Crystal & Case & Theory & Remark & Core-level Zn 2p binding-energy shift (relative to its element's mean in the defect-free film, mean over 4 sites where that is Zn) [eV] & Core-level Zn 2p binding-energy shift (relative to its element's mean in the defect-free film, lowest of 4 sites where that is Zn) [eV] & Core-level Zn 2p binding-energy shift (relative to its element's mean in the defect-free film, highest of 4 sites where that is Zn) [eV] \\
\hline
amorphous InGaZnO4 of low density (4.75 g/cm³) & nearest metal to an H on metal at an O vacancy holding one H (charge +1) & HSE06 ΔSCF on r²SCAN geometries & not checked against measurements; a learned potential made the glass; without the cell's charged background, about 0.2 eV higher per unit of positive charge & 0.30 & -0.03 & 0.58 \\